Simulation summary

amorphous Ga-Zn oxide (Ga:Zn = 5:1), H atom (neighbours Ga at 1.53 Å (which has 3 O); nearest O at 2.49 and 2.75 Å) at an O vacancy holding one H (charge +1; as H on metal; the missing O was bonded to 3 Ga; nearest metals Ga at 1.7 Å, Ga at 2.7 Å, Ga at 2.8 Å, Ga at 3.1 Å and Ga at 3.4 Å) by LAK on r2SCAN geometries (remark: such values missed their lab check, which had only other elements; a learned potential made the glass) => electric quadrupole coupling constant C_Q of the ²H nucleus 0.088 MHz, η$_{Q}$ 0.08